DFT results

We ran r2SCAN+rVV10 on BiP2O6F (P-1) and found that its volumetric mass density is 4.88 g/cm^3, its formation energy ΔEcp relative to the most competing phases is -11 meV per atom and its cohesive energy of the solid is 5.04 eV atom⁻¹.
We ran r²SCAN on the (3 3 1) facet of NaAl22As13Te14 (F-43m) (remark: perhaps lowered by a distortion) and found that its specific surface energy is 0.69 J m⁻².
We ran r²SCAN on CaAgTe2 (P1) and found that its formation energy is -0.98 eV atom⁻¹.
We ran r2SCAN+rVV10 on In4BiSb3 (P2/m) and found that its elastic shear modulus is 17 GPa and its elastic modulus is 41 GPa.
We ran r²SCAN on CoAs2 (Pa-3) and found that its magnetization M is 0.00 μB per atom.
When Ti5VCrBi (R3m) is calculated with PBEsol, the formation energy is 0.03 eV atom⁻¹.
We ran r2SCAN+rVV10 on As7Te7Cl6F (R3) and found that its volumetric mass density is 4.87 g/cm^3, its formation energy ΔEcp relative to the most competing phases is 36 meV per atom and its cohesive energy of the solid is 2.73 eV atom⁻¹.
When LaLu2N3 (P63/mmc) is calculated with r²SCAN, the magnetization M is 0.00 μB per atom.
When Cu2VS2 (P-1) is calculated with r2SCAN+rVV10, the formation energy is -0.62 eV atom⁻¹.
We ran r²SCAN on Li3CoFeS4 (P1) and found that its bulk modulus B is 46 GPa.
When the (0001) facet of LiScTe2 (P-3m1) is calculated with r2SCAN+rVV10, the specific surface energy is 0.49 J m⁻².
When Mg2(BO3)(OH) (P21) is calculated with HSE06, the calculated band gap Eg is 6.11 eV.